[LDA] rhombohedral Fe2Co2Ni (space group R3m, #160): density of electronic states g(E) within roughly 0.2 eV on either side of the Fermi level = 1.265 states/eV per atom, spin polarization P close to the Fermi level = -24.32 %, largest local magnetic moment (spin contribution) = 2.288 μB